Simulation summary

gas-phase dissociative ionization e⁻ + In(CH2tBu)Cl2 → In(CH2tBu)Cl + Cl⁺ + 2 e⁻ / ωB97M-V//ωB97X-D3(BJ) (remark: not checked against measurements) / 0 K thermochemical threshold energy: 16.98 eV
gas-phase ion-pair formation e⁻ + Ir(acac)2 → Ir(acac)⁺ + acac⁻ + e⁻, acac: acetylacetonato / r²SCAN-D4//ωB97X-D3(BJ) (remark: not checked against measurements) / 0 K thermochemical threshold energy: 9.29 eV
dissociative electron ionisation of an isolated MnBr(CO)2 molecule giving neutral Mn(CO)2, Br⁺ and 2 outgoing electrons / B2GP-PLYP-D3(BJ)//ωB97X-D3(BJ) (remark: not checked against measurements; spin-contaminated) / 0 K thermochemical threshold energy: 15.00 eV
the gas-phase dissociative electron attachment e⁻ + GeMe3I → GeMe3⁻ + I / r²SCAN-D4//ωB97X-D3(BJ) (remark: not checked against measurements) / 0 K thermochemical threshold energy: 2.01 eV
the gas-phase dissociative ionization e⁻ + Ru(PhEt)(cod) → Ru(PhEt)⁺ + cod + 2 e⁻, PhEt: ethylbenzene, cod: 1,5-cyclooctadiene / ωB97M-V//ωB97X-D3(BJ) (remark: not checked against measurements) / 0 K thermochemical threshold energy: 9.55 eV
the gas-phase ion-pair formation e⁻ + POI → PO⁺ + I⁻ + e⁻ / PBE0-D3(BJ)//ωB97X-D3(BJ) (remark: not checked against measurements) / 0 K thermochemical threshold energy: 8.07 eV
gas-phase ion-pair formation e⁻ + GeH3Et → GeH3⁻ + C2H5⁺ + e⁻ / CCSD(T)//ωB97X-D3(BJ) (remark: not checked against measurements) / 0 K thermochemical threshold energy: 9.67 eV
the gas-phase dissociative electron attachment e⁻ + SeCl → Se + Cl⁻ / r²SCAN-D4//ωB97X-D3(BJ) (remark: not checked against measurements) / 0 K thermochemical threshold energy: -0.72 eV
reaction MnBr(CO)5(g) + e⁻ → Mn(CO)5⁺(g) + Br(g) + 2e⁻ / ωB97M-V//ωB97X-D3(BJ) (remark: not checked against measurements; far from the other functionals) / 0 K thermochemical threshold energy: 9.95 eV
the gas-phase dissociative ionization e⁻ + NbF5(C2H4) → NbF4(C2H4)⁺ + F + 2 e⁻ / B2GP-PLYP-D3(BJ)//ωB97X-D3(BJ) (remark: not checked against measurements) / 0 K thermochemical threshold energy: 12.81 eV
the gas-phase dissociative ionization e⁻ + WCl5(NCO) → WCl5 + NCO⁺ + 2 e⁻ / B2GP-PLYP-D3(BJ)//ωB97X-D3(BJ) (remark: not checked against measurements) / 0 K thermochemical threshold energy: 14.69 eV
gas-phase dissociative ionization e⁻ + W(O)Me → WO + CH3⁺ + 2 e⁻ / r²SCAN-D4//ωB97X-D3(BJ) (remark: not checked against measurements; a ground state's spin is unsure) / 0 K thermochemical threshold energy: 13.15 eV
Cl⁻ formation via the gas-phase ion-pair process CrCl + e → Cl⁻ + Cr⁺ + e / ωB97M-V//ωB97X-D3(BJ) (remark: not checked against measurements) / 0 K thermochemical threshold energy: 7.10 eV
the gas-phase dissociative electron attachment e⁻ + Ge(hmds) → Ge⁻ + hmds, hmds: bis(trimethylsilyl)amido / ωB97M-V//ωB97X-D3(BJ) (remark: not checked against measurements) / 0 K thermochemical threshold energy: 2.58 eV
the gas-phase dissociative ionization e⁻ + GeH3(iPr) → GeH3⁺ + iPr + 2 e⁻ / PBE0-D3(BJ)//ωB97X-D3(BJ) (remark: not checked against measurements) / 0 K thermochemical threshold energy: 10.90 eV
dissociative electron capture by gaseous InHI2 to give InI2⁻ and atomic hydrogen / CCSD(T)//ωB97X-D3(BJ) (remark: not checked against measurements) / 0 K thermochemical threshold energy: -0.62 eV